First-principles data

Calculations on the reaction MoO(acac)2(OH)* → MoO2(acac)2* + H* on Mo(321) (acac: acetylacetonate) with harmonic transition-state theory on optB88-vdW//rev-vdW-DF2 (remark: the same calculation in rev-vdW-DF2 missed its lab check on barriers; a lower minimum than the products' lies just after the saddle) yield a log10(k<sub>rev</sub>/s⁻¹) at 300 °C, per site at unit coverages of 7.5.